α-Ga2O3:Cl (R-3c) with Cl_O on 2.08% of O sites, 1.3×10²¹ cm⁻³ (periodically doped with neutral impurities, r2SCAN cell parameters from before doping, excluding SOC) was studied in LAK on r2SCAN geometries (remark: not checked against measurements), where its dopant scattering potential for electrons (rms matrix element times cell volume, between states 0.70 Å⁻¹ apart and 1.31 eV from the band edge) equals 2 eV Å³.